Computed values

ordered Sc₀.₈In₀.₂N (No. 87) | DFT-PBEsol | effective mass of electrons: 0.56 mₑ